DFT results

| Compound | System | Theory | Remark | Surface stress f_xx (x along the 9.17 Å cell edge, tensile > 0) [N/m] | Surface stress f_⊥ (perpendicular to the 9.17 Å cell edge, positive for tension) [N/m] | Absolute in-plane shear surface stress parallel to the 9.17 Å cell edge [N/m] |
|---|---|---|---|---|---|---|
| free-standing (101)-cut membrane of rutile-structured TiO2 (P42/mnm) comprising 6 cationic layers | 2 adsorbed NH3 per face in a 2×1 cell (50 Å²) | r2SCAN+rVV10 | not checked against measurements | 0.01 | -0.43 | 0.01 |